Calculations on Zn on Ga's site next to a vacancy of Ga in wurtzite GaN [P63mc] (net spin 2 μB at charge -2 and 1 μB at charge -3, in a metastable form at charge -3) with HISS (remark: the pair isn't bound at some charges; such values missed their lab check) yield a FWHM at 0 K of the luminescence from electron capture by a centre of charge -2 of 0.45 eV and a FWHM at 0 K of the luminescence from hole capture by a centre of charge -3 of 0.43 eV.

Calculations on Au on Mg's site in MgO [Fm-3m] (net spin 1 μB at charge +2 and 2 μB at charge +1) with r²SCAN (remark: the spin is unsure; such values missed their lab check) yield a FWHM at 0 K of the luminescence from electron capture by a centre of charge +2 of 0.79 eV.